Calculations on NaAuSe (Cmcm) with DFT-LDA (remark: doubtful: it relaxed to a cell whose proportions differ from the given one's by over 8%) yield a hole conductivity effective mass (directional harmonic mean) of 0.527 mₑ. With vdW-DF2, we obtain for Rh$_{2}$Co (C2/m) a net magnetic moment μ of 0.7 μ_B/atom.